First-principles data

GeAs2Te4 in R-3m by r2SCAN with spin-orbit coupling => signed inversion gap at the r2SCAN level (positive if normal, negative if inverted) 0.58 eV
cubic BeNiSi in F-43m by r²SCAN => flat-surface solar absorptance 20 %, localized surface plasmon resonance quality factor −ε1/ε2 at 633 nm 3.11, 633 nm reflectivity 85 %, luminous transmittance in daylight (10 nm film) 50 %, polarised reflectance contrast ΔR at 633 nm 0 points, median-to-maximum ratio of the plasma frequencies along the three principal axes 1